Computed values

- Cr6CoRu (Pm-3): RPA@PBEsol (remark: doubtful: it includes the strain energy of another functional's geometry) energy of mixing from Cr3Ru and Cr3Co in the Pm-3n structure 41.34 meV/atom